crystal  space group  system  method  remark  Cu–C stretching force constant for the nearest C atom [eV/Å²]  bond-stretching force constant between copper and its 2nd closest carbon atom [eV/Å²]  Cu–C bond-stretching force constant k (3rd closest C atom) [eV/Å²]  k_stretch(Cu–C) for the 4th nearest C [eV/Å²]  k_stretch(Cu–C) for the 5th nearest C [eV/Å²]  k_stretch(Cu–C) for the 6th nearest C [eV/Å²]
C  Fd-3m  interstitial Cu, neutral, 1 unpaired electron  GGA-PBEsol  rough, as its electronic state depends on the k-points; the force constants are rough  31.2  24.7  19.9  18.2  16.9  13.0